(110)-oriented Zn4PtY5 surface [P4/mmm], 7.5 Å film by r2SCAN => density of states within about 0.2 eV of the Fermi energy 0.887 states/eV per atom
YCaTeSe [R3m], neutral Y-on-Te antisite defect, 28-atom cell, from the pure elements by r2SCAN => formation energy E_f 6.73 eV
Sr2ZnAsBi [P2_1/m], neutral Ar interstitial, 30-atom cell by revPBE0 => calculated largest E_g near the Fermi energy 1.395 eV, calculated HOMO-LUMO gap 1.395 eV
CoNi4Cu5 [C2/m], (100) surface, 18.6 Å film by PBEsol => density of states within about 0.2 eV of the Fermi energy 1.034 states/eV per atom, spin polarization around the Fermi energy -62.00 %, max. atomic spin moment m_s 1.723 μ_B
ZnMg7 [P-6m2], neutral Zn-on-Mg antisite defect (site 1 of 3), 48-atom cell, Zn-rich by r2SCAN => formation energy E_f 0.07 eV
VCo2Si3 [R3m], (11-20) surface, 3.7 Å film by HISS => density of states within about 0.2 eV of the Fermi energy 0.274 states/eV per atom
enargite-type Cu3PS4, Si-for-P substitution, 1 in 8 by HSE06 (remark: doubtful: the cell isn't fully relaxed) => calculated largest E_g near the Fermi energy 2.448 eV, calculated HOMO-LUMO gap 0.000 eV
Al3Ru4Mo [I4/mmm] by rev-vdW-DF2 => density of states within about 0.4 eV of the Fermi energy 0.483 states/eV per atom